First-principles data

At the r2SCAN+rVV10 with PBEsol's Born charges and ε∞ level, the 8-formula-unit SrZrO₃ perovskite supercell with 1 Zn substituted for Zr and 2 La for Sr (lowest arrangement found, stress-free, space group P1, pseudocubic axes a ≤ b ≤ c, single domain at 0 K and fixed strain) (remark: not checked against measurements; the cell is polar, so this may be a frozen ferroelectric's response) shows a large-signal permittivity along a over ±1 MV/cm of 32.7, a polarization change ΔP along a under 1 MV/cm applied in the dielectrically stiffer sense of 2.80 μC/cm2, an energy stored per unit volume at 1 MV/cm along a, in the less easily polarised sense of 1.39 J/cm³, a ΔP_a at E = 1 MV/cm (softer polarity) of 2.81 μC/cm2 and an energy stored per unit volume at 1 MV/cm along a, in the more easily polarised sense of 1.40 J/cm³.
At the r2SCAN+rVV10 with PBEsol's Born charges and ε∞ level, P/Li co-substituted anatase TiO₂ with 3 P and 1 Li on the Ti sublattice per 16 f.u. (lowest arrangement found, stress-free, space group P1, the ideal anatase cell's axes a ≤ b, single domain at 0 K and fixed strain) (remark: this method missed its lab check) shows a large-signal permittivity along a over ±1 MV/cm of 31.3, a polarization change ΔP along a under 1 MV/cm applied in the dielectrically stiffer sense of 2.66 μC/cm2, an energy stored per unit volume at 1 MV/cm along a, in the less easily polarised sense of 1.31 J/cm³, a ΔP_a at E = 1 MV/cm (softer polarity) of 2.72 μC/cm2 and an energy stored per unit volume at 1 MV/cm along a, in the more easily polarised sense of 1.35 J/cm³.
At the DFT-LDA level, Ba-deficient perovskite BaZrO₃ with 1 Ba-site vacancy and 2 Ba-site Gd per 8 f.u. (lowest arrangement found, stress-free, space group Pmm2, pseudocubic axes a ≤ b ≤ c, single domain at 0 K and fixed strain) (remark: not checked against measurements) shows an ε_r along c between E = −1 and +1 MV/cm of 31.6, a c-axis induced polarization at E = 1 MV/cm of 2.71 μC/cm2 and an energy-storage density W at E = 1 MV/cm (E ∥ c) of 1.35 J/cm³.
At the r2SCAN+rVV10 with PBEsol's Born charges and ε∞ level, perovskite BaTiO3 with 1 Bi for Ba and 1 Li for Ba in 8 formula units (lowest arrangement found, stress-free, space group P4mm, pseudocubic axes a ≤ b ≤ c, single domain at 0 K and fixed strain) (remark: this method missed its lab check; the cell is polar, so this may be a frozen ferroelectric's response) shows a dielectric constant along b between fields of ±1 MV/cm of 104, a ΔP_b from 0 to 1 MV/cm (E ∥ b) of 9.14 μC/cm2 and an ESD at 1 MV/cm along b of 3.89 J/cm³.
According to r2SCAN+rVV10 with PBEsol's Born charges and ε∞, anatase TiO2 with 1 Y for Ti and 1 Sb for Ti in 16 formula units (lowest arrangement found, stress-free, space group C2, the ideal anatase cell's axes a ≤ b, single domain at 0 K and fixed strain) (remark: this method missed its lab check; seems to include a switch that may be irreversible; the cell is polar, so this may be a frozen ferroelectric's response) has a dielectric constant along b between fields of ±1 MV/cm of 77.0, an induced polarisation along the b axis at 1 MV/cm, in the stiffer sense of 4.50 μC/cm2, a b-axis energy storage density (ESD) at 1 MV/cm in the stiffer sense of 2.21 J/cm³, a P(1 MV/cm) − P(0) along the softer sense of b of 8.96 μC/cm2 and a stored energy density U under an electric field of 1 MV/cm in the more polarizable sense along b of 2.77 J/cm³.
At the DFT (PBEsol) level, the 8-formula-unit SrTiO₃ perovskite supercell with 6 Ca substituted for Sr and 6 Zr for Ti (one quasi-random cell, stress-free, space group P1, pseudocubic axes a ≤ b ≤ c, single domain at 0 K and fixed strain) (remark: not checked against measurements; the perovskite cell's tilts and polarity may come from its cation order; the cell is polar, so this may be a frozen ferroelectric's response; omits the quantum motion that keeps real SrTiO3 non-polar) shows a large-signal permittivity along a over ±1 MV/cm of 76.7, a polarization change ΔP along a under 1 MV/cm applied in the dielectrically stiffer sense of 5.91 μC/cm2, an energy stored per unit volume at 1 MV/cm along a, in the less easily polarised sense of 2.79 J/cm³, a ΔP_a at E = 1 MV/cm (softer polarity) of 7.50 μC/cm2 and an energy stored per unit volume at 1 MV/cm along a, in the more easily polarised sense of 3.76 J/cm³.